DFT results

| crystal | symmetry | case | functional | remark | result |
|---|---|---|---|---|---|
| MgPb (001) surface | C2/m | 16.1 Å thick | r²SCAN+rVV10 | - | DOS within ~0.2 eV of E_F 0.366 states/eV per atom |
| Ti3NbSi8 | Cm | Hf_Ti defect (site 1 of 2), on 1 of 6 sublattice sites | AM05 | doubtful: it includes the strain energy of another functional's geometry | energy of substitution 0.29 eV |
| TiO2 | - | (110) film, about 10 Å thick, with S for the outermost O | LDA | doubtful | DOS within ~0.2 eV of E_F 0.195 states/eV per atom; DOS spin polarization near E_F 20.69 % |
| NbCo3 | P63/mmc | (0001) surface, 8.3 Å film | PBEsol | - | theoretical electronic band gap 0.00 eV |
| Si2CGe | P3m1 | Ga_Si defect (next to 4 C), dopant: Ga, 25% | r²SCAN | - | unit cell dimension a 3.434 Å; cell parameter along the c axis 12.15 Å; ⟨d_NN⟩ (dopant site, 4-fold coordination) 2.085 Å; relative change in volume per atom 1.734 % |
| GeP | - | two-dimensional (2D) nanosheet | HSE06+D3(BJ) | - | electron affinity 3.57 eV |
| BaSr3Al2Nb2O12 | I4mm | - | r²SCAN | - | average volume per atom 12.2 Å³/atom |
| rock-salt CaSe | Fm-3m | (110) surface, 12.5 Å film | MS2 | - | ionization energy 4.52 eV |